{"formula": "Cd5S4Te", "sg": "I-4", "xc": "DFT-HSE06", "D_calc [g/cm3]": 4.984, "mean nearest-neighbour distance [Å]": 2.579, "lattice parameter a [Å]": 9.511, "unit-cell edge length c [Å]": 6.026, "⟨d_NN⟩ (Cd site, 4-fold coordination) [Å]": 2.610}
{"formula": "MgSc4Co5", "sg": "P4/mmm", "xc": "DFT-r2SCAN", "D_calc [g/cm3]": 5.663, "mean nearest-neighbour distance [Å]": 2.655, "lattice parameter a [Å]": 3.090, "unit-cell edge length c [Å]": 15.32, "⟨d_NN⟩ (Sc site, 8-fold coordination) [Å]": 2.674}
{"formula": "C2F6Br5SeTa", "sg": "Cmc2_1", "xc": "r2SCAN+D3(BJ)", "D_calc [g/cm3]": 3.748, "mean nearest-neighbour distance [Å]": 1.822, "lattice parameter a [Å]": 8.505, "b lattice parameter [Å]": 14.14, "unit-cell edge length c [Å]": 11.76, "average distance from the F site to the atoms in its nearest-neighbour shell [Å]": 1.326}
{"formula": "Pd3In2", "sg": "Fddd", "xc": "DFT-r2SCAN", "D_calc [g/cm3]": 10.37, "mean nearest-neighbour distance [Å]": 2.708, "lattice parameter a [Å]": 3.004, "b lattice parameter [Å]": 9.366, "unit-cell edge length c [Å]": 25.00, "⟨d_NN⟩ (Pd site, 8-fold coordination) [Å]": 2.814}
{"formula": "Ta4MoTe10", "sg": "R3m", "xc": "r2SCAN+rVV10", "D_calc [g/cm3]": 8.616, "mean nearest-neighbour distance [Å]": 2.779, "lattice parameter a [Å]": 3.661, "unit-cell edge length c [Å]": 104.4, "⟨d_NN⟩ (Te site, 3-fold coordination) [Å]": 2.780}
{"formula": "Cu3BiS4", "sg": "P-43m", "xc": "DFT-r2SCAN", "D_calc [g/cm3]": 5.415, "mean nearest-neighbour distance [Å]": 2.330, "lattice parameter a [Å]": 5.450, "⟨d_NN⟩ (Bi site, 4-fold coordination) [Å]": 2.595}
{"formula": "Fe8GaN4", "sg": "I4/m", "xc": "DFT-r2SCAN", "D_calc [g/cm3]": 7.462, "mean nearest-neighbour distance [Å]": 1.947, "lattice parameter a [Å]": 9.472, "unit-cell edge length c [Å]": 2.840, "⟨d_NN⟩ (Fe site, 3-fold coordination) [Å]": 1.939}
{"formula": "ordered Mo0.5W0.5RuCo2", "sg": "Amm2", "xc": "DFT-PBEsol", "D_calc [g/cm3]": 12.30, "mean nearest-neighbour distance [Å]": 2.526, "lattice parameter a [Å]": 4.124, "b lattice parameter [Å]": 5.224, "unit-cell edge length c [Å]": 8.994, "⟨d_NN⟩ (Ru site, 12-fold coordination) [Å]": 2.582}
{"formula": "ZnAl2GeO6", "sg": "R3", "xc": "DFT-PBEsol", "D_calc [g/cm3]": 5.213, "mean nearest-neighbour distance [Å]": 1.881, "lattice parameter a [Å]": 4.896, "unit-cell edge length c [Å]": 13.25, "⟨d_NN⟩ (Al site, 6-fold coordination) [Å]": 1.926}
{"formula": "NaVN2", "sg": "Fd-3m", "xc": "DFT-PBEsol", "D_calc [g/cm3]": 2.483, "mean nearest-neighbour distance [Å]": 2.173, "lattice parameter a [Å]": 8.170, "⟨d_NN⟩ (Na site, 20-fold coordination) [Å]": 3.447}
{"formula": "ordered In0.25Al0.75Sb0.25As0.75", "sg": "Pmm2", "xc": "DFT-r2SCAN", "D_calc [g/cm3]": 4.367, "mean nearest-neighbour distance [Å]": 2.523, "lattice parameter a [Å]": 4.177, "b lattice parameter [Å]": 4.178, "unit-cell edge length c [Å]": 11.82, "⟨d_NN⟩ (Sb site, 4-fold coordination) [Å]": 2.634}
{"formula": "Co3Au2AgPb2", "sg": "Amm2", "xc": "DFT-r2SCAN", "D_calc [g/cm3]": 12.16, "mean nearest-neighbour distance [Å]": 2.588, "lattice parameter a [Å]": 4.206, "b lattice parameter [Å]": 5.959, "unit-cell edge length c [Å]": 11.91, "average distance from the Co site to the atoms in its nearest-neighbour shell [Å]": 2.716}
{"formula": "Mo4AuGeC2", "sg": "P-6m2", "xc": "DFT-PBEsol", "D_calc [g/cm3]": 10.53, "mean nearest-neighbour distance [Å]": 2.263, "lattice parameter a [Å]": 3.092, "unit-cell edge length c [Å]": 12.90, "⟨d_NN⟩ (Mo site, 3-fold coordination) [Å]": 2.103}
{"formula": "SnSc4Te7", "sg": "P-3m1", "xc": "r2SCAN+rVV10", "D_calc [g/cm3]": 5.393, "mean nearest-neighbour distance [Å]": 2.924, "lattice parameter a [Å]": 4.187, "⟨d_NN⟩ (Sc site, 6-fold coordination) [Å]": 2.956}
{"formula": "Ta2Cr2AlC3", "sg": "P6_3/mmc", "xc": "DFT-PBEsol", "D_calc [g/cm3]": 9.771, "mean nearest-neighbour distance [Å]": 2.148, "lattice parameter a [Å]": 3.026, "unit-cell edge length c [Å]": 22.68, "⟨d_NN⟩ (Ta site, 6-fold coordination) [Å]": 2.205}
{"formula": "RhNiCuAl", "sg": "Pmmm", "xc": "DFT-r2SCAN", "D_calc [g/cm3]": 8.585, "mean nearest-neighbour distance [Å]": 2.493, "lattice parameter a [Å]": 2.972, "b lattice parameter [Å]": 4.004, "unit-cell edge length c [Å]": 4.098, "⟨d_NN⟩ (Rh site, 12-fold coordination) [Å]": 2.630}
{"formula": "Sc3VN4", "sg": "P2/c", "xc": "DFT-r2SCAN", "D_calc [g/cm3]": 4.667, "mean nearest-neighbour distance [Å]": 2.160, "lattice parameter a [Å]": 5.422, "b lattice parameter [Å]": 6.223, "unit-cell edge length c [Å]": 5.432, "lattice parameter β (conventional cell) [deg]": 110.1}
{"formula": "La6GdSe8", "sg": "Fm-3m", "case": "-3.6% biaxial strain in the (001) plane", "xc": "DFT-PBEsol", "D_calc [g/cm3]": 6.681, "mean nearest-neighbour distance [Å]": 2.889, "smallest first-neighbour distance of lanthanum [Å]": 2.888, "distance from La to its farthest first-shell neighbor [Å]": 3.021, "ε_zz (z normal to the (001) plane) [%]": 0.839}
{"formula": "Ac2HfN2Se2", "sg": "I4/mmm", "xc": "DFT-HSE06", "D_calc [g/cm3]": 9.181, "mean nearest-neighbour distance [Å]": 2.523, "lattice parameter a [Å]": 4.330, "unit-cell edge length c [Å]": 15.79, "average distance from the Se site to the atoms in its nearest-neighbour shell [Å]": 2.763}
{"formula": "Ru3Ir4", "sg": "I4/mmm", "xc": "DFT-r2SCAN", "D_calc [g/cm3]": 18.18, "mean nearest-neighbour distance [Å]": 2.688, "lattice parameter a [Å]": 2.703, "unit-cell edge length c [Å]": 26.79, "⟨d_NN⟩ (Ru site, 12-fold coordination) [Å]": 2.693}
{"formula": "TaAlCo3Ni", "sg": "R3m", "xc": "DFT-PBEsol", "D_calc [g/cm3]": 10.29, "mean nearest-neighbour distance [Å]": 2.447, "lattice parameter a [Å]": 4.674, "unit-cell edge length c [Å]": 11.34, "⟨d_NN⟩ (Ni site, 6-fold coordination) [Å]": 2.323}
{"formula": "BeHg5Te6", "sg": "P3m1", "xc": "DFT-r2SCAN", "D_calc [g/cm3]": 7.353, "mean nearest-neighbour distance [Å]": 2.747, "lattice parameter a [Å]": 4.531, "unit-cell edge length c [Å]": 22.58, "⟨d_NN⟩ (Hg site, 4-fold coordination) [Å]": 2.825}
{"formula": "1T-HfS2", "sg": "P-3m1", "xc": "r2SCAN+D3(BJ)", "D_calc [g/cm3]": 6.053, "mean nearest-neighbour distance [Å]": 2.534, "lattice parameter a [Å]": 3.620, "unit-cell edge length c [Å]": 5.864, "⟨d_NN⟩ (S site, 3-fold coordination) [Å]": 2.534, "expt.": "density 6.03 g/cm³, a = 3.635, c = 5.837 Å (octahedral coordination)"}
{"formula": "TaNbCN", "sg": "Cm", "xc": "DFT-r2SCAN", "D_calc [g/cm3]": 11.26, "mean nearest-neighbour distance [Å]": 2.186, "lattice parameter a [Å]": 10.91, "b lattice parameter [Å]": 6.290, "unit-cell edge length c [Å]": 5.468, "lattice parameter β (conventional cell) [deg]": 109.4}
{"formula": "Zn2InAs2", "sg": "I4/mmm", "xc": "DFT-r2SCAN", "D_calc [g/cm3]": 6.115, "mean nearest-neighbour distance [Å]": 2.699, "lattice parameter a [Å]": 3.894, "unit-cell edge length c [Å]": 14.17, "⟨d_NN⟩ (As site, 4-fold coordination) [Å]": 2.535}
{"formula": "Au4Al5", "sg": "P-1", "xc": "DFT-r2SCAN", "D_calc [g/cm3]": 10.40, "mean nearest-neighbour distance [Å]": 2.643, "lattice parameter a [Å]": 4.970, "b lattice parameter [Å]": 5.175, "unit-cell edge length c [Å]": 7.096, "⟨d_NN⟩ (Au site, 12-fold coordination) [Å]": 2.877}
{"formula": "NbCrW", "sg": "P-4m2", "xc": "DFT-r2SCAN", "D_calc [g/cm3]": 11.64, "mean nearest-neighbour distance [Å]": 2.593, "lattice parameter a [Å]": 5.135, "unit-cell edge length c [Å]": 7.111, "⟨d_NN⟩ (Nb site, 16-fold coordination) [Å]": 3.024}
{"formula": "Nb6Mo5Co", "sg": "Immm", "xc": "DFT-r2SCAN", "D_calc [g/cm3]": 9.313, "mean nearest-neighbour distance [Å]": 2.750, "lattice parameter a [Å]": 4.513, "b lattice parameter [Å]": 6.381, "unit-cell edge length c [Å]": 13.57, "⟨d_NN⟩ (Co site, 14-fold coordination) [Å]": 2.937}
{"formula": "WSiSe", "sg": "P4/nmm", "xc": "r2SCAN+rVV10", "D_calc [g/cm3]": 9.212, "mean nearest-neighbour distance [Å]": 2.528, "lattice parameter a [Å]": 3.337, "unit-cell edge length c [Å]": 9.419, "⟨d_NN⟩ (W site, 8-fold coordination) [Å]": 2.612}
{"formula": "BeCd3TeS3", "sg": "Amm2", "xc": "DFT-HSE06", "D_calc [g/cm3]": 4.817, "mean nearest-neighbour distance [Å]": 2.367, "lattice parameter a [Å]": 4.133, "b lattice parameter [Å]": 8.121, "⟨d_NN⟩ (Cd site, 4-fold coordination) [Å]": 2.592}
{"formula": "PuAl3", "sg": "Pm-3m", "xc": "DFT-PBEsol", "D_calc [g/cm3]": 7.246, "mean nearest-neighbour distance [Å]": 2.975, "lattice parameter a [Å]": 4.207, "⟨d_NN⟩ (Al site, 12-fold coordination) [Å]": 2.975, "expt.": "density 6.862 g/cm³ (cubic, form stable above 1483 K, X-ray density), a = 4.262 Å (Cu3Au type)"}
{"formula": "MnNi4Ge6", "sg": "I-42m", "xc": "DFT-r2SCAN", "D_calc [g/cm3]": 7.307, "mean nearest-neighbour distance [Å]": 2.352, "lattice parameter a [Å]": 6.225, "unit-cell edge length c [Å]": 8.509, "⟨d_NN⟩ (Ni site, 9-fold coordination) [Å]": 2.498}